First-principles data

| Formula | Symmetry | Theory | Result | experimental value |
|---|---|---|---|---|
| rhombohedral intermetallic Fe₃Ni₂ | R3̄m, no. 166 | DFT-r2SCAN | saturation magnetic polarisation Js 2.03 T; spin polarisation at the Fermi level -73 % | Fe0.6Ni0.4 (alloy, L1_0, P4/mmm): saturation magnetisation = 1.847 T (film) |
| orthorhombic intermetallic CrZn₅ | Cmmm, no. 65 | DFT-r2SCAN | shear modulus μ 43.7 GPa; Young modulus 113 GPa; Poisson ratio (ν) 0.30; mass density 7.40 g/cm^3; bulk modulus (K) 93.4 GPa; universal elastic anisotropy (AU) 0.40 | - |
| orthorhombic Na₂LiInP₂ (sodium lithium indium phosphide) | Ibam, no. 72 | DFT-r2SCAN | ΔE(VB1–VB2) 0.07 eV | - |
| LaFe4Zn8 | I4/mmm | DFT-r2SCAN | Vzz(La) 12.9 ×10²¹ V/m²; asymmetry parameter of the electric field gradient at La 0.12; La quadrupolar coupling magnitude 64.1 MHz; highest nuclear quadrupole resonance frequency of lanthanum 13.7 MHz; Vzz(Fe) -8.50 ×10²¹ V/m²; asymmetry parameter of the electric field gradient at Fe 0.17 | - |